Calculated properties

Formula & System & Functional & Remark & Change in adsorbate binding energy from the clean surface (positive = weakened, negative = strengthened) [eV] \\
\hline
O adatom on Ru(10-15) with 2.4 Me-amd per nm² preadsorbed & 1.69 nm² cell, Me-amd: N,N'-dimethylacetamidinate & rev-vdW-DF2 & this method missed its lab check on clean surfaces; the clean surface's cell may differ in width & 0.23 \\